Computed values

HSE06 on r2SCAN geometries gives a Zn atom (bonded to 4 O; 3.54 Å from the defect) at an O vacancy (charge 0; the missing O was bonded to 4 In; nearest metals In at 1.7 Å, In at 1.8 Å, In at 2.5 Å, Zn at 2.9 Å and In at 2.9 Å) in amorphous In-Zn oxide (In:Zn = 1:2) (remark: such values missed their lab check; a learned potential made the glass; includes a lasting rearrangement of the glass) a nuclear quadrupole coupling constant C_Q of ⁶⁷Zn of -13.7 MHz.
rev-vdW-DF2 predicts that the reaction TaCp(CO)4* → TaCp(CO)3* + CO* on Al-terminated Al3Ta(110) precovered with 17.2 Al per nm² (1.86 nm² cell) (remark: this method missed its lab check on clean surfaces' barriers) has an activation barrier relative to the adsorbed reactant of 0.76 eV, a transition-state energy referenced to the vapor-phase reactant of 0.22 eV and a transition-state destabilization relative to the clean surface, both energies referenced to the gas (positive = less stable) of 0.80 eV.
B2GP-PLYP-D3(BJ)//ωB97X-D3(BJ) predicts that the gas-phase dissociative ionization e⁻ + ClCO → CO⁺ + Cl + 2 e⁻ (remark: not checked against measurements) has a 0 K thermochemical limit for the reaction of 14.34 eV.
PBEsol + a Boltzmann size-effect model predicts that Ru2NbAl [Fm-3m, cubic] (averaged over orientations, single crystal with fully diffuse surfaces) (remark: not checked against measurements; its bulk resistivity comes from a calculation that missed its lab check; it has a gap in HSE06, so may be no metal) has a 295 K resistivity of a 5 nm-thick film of 101 micro-ohm cm, a 295 K resistivity of a 10 nm-thick film of 67.6 micro-ohm cm, a 295 K resistivity of a 20 nm-thick film of 48.5 micro-ohm cm and a 295 K resistivity of a 50 nm-thick film of 35.6 micro-ohm cm.
transition-state theory on rev-vdW-DF2//r2SCAN+rVV10 gives the reaction SiMe3(NHSiMe3) → hmds* + H* (by N-H scission; SiMe3(NHSiMe3) = hexamethyldisilazane) on bare W(110) (1.13 nm² cell, gas at 10 Pa) (remark: this method missed its lab check on sticking probabilities; with estimated vibrations) a log10 of the surface reaction rate constant relative to the adsorbed state, k in s⁻¹, T = 250 °C of 7.1.
scalar-relativistic r2SCAN gives an isolated neutral He–Tc atom pair (lowest electronic state found, positive if the Tc end is positive) a μ(R = 2.2 Å) of -1.39 D, a μ(R = 2.4 Å) of -1.05 D and a μ(R = 2.6 Å) of -0.78 D.
ωB97M-V//r2SCAN+rVV10 predicts that the reaction N-H* + HfCl4 → N-HfCl3* + HCl at a full inhibitor layer of 1,2,4-triazole (bound by triazole + NH2* → C2H2N3* + NH3; 3.4 per nm²), less one molecule per cell, on amorphous Si3N4 film surface with NH2 and NH site densities of 4.3 and 4.3 nm⁻², respectively (1.16 nm² cell) (remark: not checked against measurements; its edge-sharing tetrahedra may be unusually reactive; one patch of a glass that a learned potential made; the slab has a lower form) has an energy of the adsorbed products relative to the separated reactants of 0.11 eV and a reaction energy between isolated reactants and isolated products of 0.39 eV.
LAK + Landauer transport gives the Σ15 (5-12)[11-2] symmetric tilt grain boundary in fluorite CoSi2 (remark: the same calculation in r2SCAN missed its lab check on pure metals' clean boundaries; a lower structure may exist) an area-specific resistance of 1.93 fΩ m², a mean electron reflectance of 60.4 % and an areal Landauer conductance of 0.3137 ×10¹⁵ S/m².
transition-state theory on optB88-vdW//r2SCAN+rVV10 gives the reaction O-H* + SiMe2Cl2 → O-SiMe2Cl* + HCl (SiMe2Cl2 = dichlorodimethylsilane) on model SiOCH: methylated a-SiO2, 2.8 Si-CH3 nm⁻², 1.4 OH nm⁻² (1.45 nm² cell, gas at 10 Pa) (remark: r2SCAN+rVV10 missed its lab check on sticking probabilities; one patch of a glass that a learned potential made; the slab may have a lower form) a log10(net TOF / s⁻¹) at 150 °C, without competing reactions of -6.1, a log10(net TOF / s⁻¹) at 250 °C, without competing reactions of -5.0, a log10(net TOF / s⁻¹) at 350 °C, without competing reactions of -4.3 and a log10(net TOF / s⁻¹) at 450 °C, without competing reactions of -3.8.
PBE0-D3(BJ) predicts that the gas-phase reaction RuCpEt(CO)2 + HF → RuEtF(CO)2 + CpH has a magnitude of the imaginary frequency at the transition state of 826 cm^-1, a R_TS(F-H) for bond breaking of 1.212 Å, a R_TS(Ru-C) for bond breaking of 3.174 Å, an interatomic distance between carbon and hydrogen in the transition state, for the bond that forms of 1.328 Å and an interatomic distance between ruthenium and fluorine in the transition state, for the bond that forms of 2.090 Å.
PBE0-D3(BJ)/SMD//B3LYP-D4 predicts that the Ge–Cl cleavage reaction of Ge(OH)3-Cl with OH⁻ in water (3 further explicit waters, etchant at 1 mol/L, an alternative to the lowest path found, associative path) (remark: this method missed its lab check) has a Gibbs free energy of activation ΔG‡ at 25 °C for the greatest climb from the reactants or any previously reached minimum of 40.0 kJ/mol.
HSE06 hybrid DFT gives copper at the magnesium position in magnesium aluminate spinel (remark: less sure for a partly filled d or f shell; the host's gap may be too narrow; this method missed its lab check) a trap level E_t − E_v (+/0) of 0.96 eV, a trap depth E_c − E_t (+/0) of 6.22 eV, a trap level E_t − E_v (0/-) of 4.11 eV and a trap depth E_c − E_t (0/-) of 3.07 eV.